Computed values

At the transition-state theory on optB88-vdW//r2SCAN+rVV10 level, the reaction O-H* + RuCpEt(CO)2 → O-RuEt(CO)2* + CpH (RuCpEt(CO)2 = dicarbonyl(cyclopentadienyl)(ethyl)ruthenium) at a full inhibitor layer of bis(dimethylamino)dimethylsilane (bound by SiMe2(NMe2)2 + H* → SiC4H12N* + C2H7N; 0.7 per nm²) on methylated a-SiO₂ representing SiOCH, with surface densities of 2.8 nm⁻² for Si-CH₃ and 1.4 nm⁻² for OH (1.45 nm² supercell, gas pressure 10 Pa) (remark: not checked against measurements; one patch of a glass that a learned potential made; the slab may have a lower form; with estimated vibrations) shows a log10 of the net rate per site in s⁻¹, ignoring competing reactions (150 °C) of -12.6, a log10 of the net rate per site in s⁻¹, ignoring competing reactions (250 °C) of -9.7 and a log10 of the net rate per site in s⁻¹, ignoring competing reactions (350 °C) of -8.0.

According to HSE, the point defect Na_Sb in tellurantimony (antimony tritelluride) (μ_i = μ_i(pure element) for every species) (remark: an unsure finite-size correction; not checked against measurements) has a formation energy with Fermi level in mid gap of -1.74 eV, a most stable charge with Fermi level in mid gap of -2 e and a formation energy with Fermi level at valence band top (charge -2) of -1.31 eV.

At the HSE level, the point defect Ru_Ge in GeSi₃ in P4̄m2 (chemically ordered alloy) (remark: a further charge may be stable; this method missed its lab check) shows an only stable charge of 0.00 e.

According to ωB97M-V//ωB97X-D3(BJ), the dissociation of an isolated ScOBr molecule into ScBr and O⁻ upon capture of a free electron (remark: not checked against measurements; unsure, as CCSD(T) disagrees; a ground state's spin is unsure) has a thermochemical threshold energy at 0 K of 5.58 eV.